Computed values

Task: estimate the ωB97M-V/C-PCM//B3LYP-D4 result for the aqueous cleavage of the Si-C bond of Si(OH)3-CH2SiH3 (a cluster model of SiC or SiCO) by OH⁻ (2 further explicit waters, etchant at 1 mol/L, associative path) (remark: this method missed its lab check; the change with temperature is unreliable).
Answer: log10 of the reaction rate per bond in 1/s from the Eyring equation at 80 °C with 1 M etchant 0.0